Simulation summary

compound & system & functional & remark & dissociation energy at 0 K [eV] \\
\hline
gas-phase dissociation CH2=CMeCOOMe⁺ → CH3C(CH2)CO + OCH3⁺ (rearranged) & parent molecule: methyl methacrylate & ωB97M-V//ωB97X-D3(BJ) & not checked against measurements & 1.93 \\
reaction BHBr⁺(g) → BBr⁺(g) + H(g) & - & ωB97M-V//ωB97X-D3(BJ) & not checked against measurements & 5.03 \\
gas-phase dissociation InCl2(OMe)⁺ → InCl(OMe)⁺ + Cl & - & ωB97M-V//ωB97X-D3(BJ) & not checked against measurements & 2.00 \\
dissociation of GaH3(OH2)⁺ into GaH3 and H2O⁺ in the gas phase & - & ωB97M-V//ωB97X-D3(BJ) & not checked against measurements & 3.72 \\